Calculated properties

Within r²SCAN with HSE06 band edges, Mo_Nb in RbNbO3 (rubidium niobate) (P4mm) (in the growth that favours it most) (remark: further charges may be stable) is found to have a defect formation energy at the valence band maximum (q = +1) of -1.80 eV.